## PbHgP2Se6 (Pc)
r²SCAN results
remark: without LO-TO splitting
highest-frequency Γ mode without LO–TO splitting: 465 cm^-1

## CaSb2Se2S2 (R-3m), start: r²SCAN
GW (G₀W₀@r2SCAN) results
computed band gap: 1.2 eV

## YScSe4 (P4mm)
r²SCAN results
ħω_p,max − ħω_p,min (r²SCAN): 6.31 eV

## LuHCl2 (R3m)
HSE results
computed band gap: 5.4 eV

## BaPtBi (P63/mmc)
r2SCAN+rVV10 results
remark: the magnetic order is undecided
maximum local moment m_max: 0.09 Bohr magnetons
J_s: 0.03 T
magnitude of the spin polarisation P at the Fermi energy: 48 %
energy of the lowest non-ferromagnetic order relative to the ferromagnetic state: 4 meV per magnetic atom

## Nb6GaTe (Pm-3)
r²SCAN results
atomic volume: 18 Å^3/atom

## B2 ScRh (Pm-3m)
GGA-PBEsol results
square-wire resistivity ρ (w = 8 nm, T = 300 K): 21.2 μΩ cm

## ScRhH4 (P4/mmm)
r²SCAN results
mass density: 5.43 g/cc
energy above the lowest-energy combination of other phases: 139 meV per atom
density of states at the Fermi energy: 0.15 per eV per atom